First-principles data

- Ba8RhPtAu2 (P2/m), (001) surface, ending in half a plane of Ba over 2 Ba and RhPt and, on the other side, ending in half a plane of Ba over 2 Au: r2SCAN average surface energy of the two slab faces 0.49 J/m2, mean tensile surface stress averaged over in-plane directions 0.2 N/m